First-principles data

At the r2SCAN level, Cs<sub>2</sub>Be<sub>3</sub>Se<sub>4</sub> [Ibam] shows a m*<sub>DOS</sub> (electrons) of 0.47 m0, an effective density of states in the conduction band at 300 K of 8.2e+18 per cm³, a gap to the next-higher conduction band of 0.52 eV, an effective mass of holes of 1.4 m0, a valence band DOS mass of 1.6 m0 and an effective density of states at the valence band edge at 300 K of 4.9e+19 per cm³.
According to r²SCAN+rVV10, CsLi<sub>2</sub>As [Pmmn] has an electron band mass of 0.29 m0.